Computed values

a regular Si-Si bond near the interface of SiO2 on Si(001) under 1.5% biaxial compression (1.6 Å into the Si from interface 1, at a site bonded to 1 O + 3 Si, Fermi level at the VBM of Si) was studied in HISS (remark: one site in one model; not checked against measurements), where its formation energy from the neutral site as built (charge 0) equals 0.00 eV.
a regular near-interface Si–Si bond in SiO2/Si0.75Ge0.25(001) (Si0.75Ge0.25 pseudomorphic to Si) (1.4 Å into the Si0.75Ge0.25 from interface 1, at a site bonded to 1 O + 3 Si, Fermi level at the VBM of Si0.75Ge0.25) was studied in HSE06 (remark: one site in one model; not checked against measurements), where its formation energy from the neutral site as built (charge +2) equals 1.68 eV and its formation energy from the neutral site as built (charge 0) equals 0.00 eV.
an ordinary bond between two As atoms in the near-interface region of Al2O3 on (001)-oriented, As-terminated In0.5Ga0.5As (1.2 Å into the In0.5Ga0.5As from interface 1, the upper As-terminated (001) face of In0.5Ga0.5As against Al2O3, at a site bonded to 1 As + 1 Ga + 1 In, Fermi level at the VBM of In0.5Ga0.5As) was studied in HSE06 (remark: one site in one model; not checked against measurements), where its formation energy from the neutral site as built (charge +2) equals 0.37 eV, its formation energy from the neutral site as built (charge +1) equals 0.18 eV and its formation energy from the neutral site as built (charge 0) equals 0.00 eV.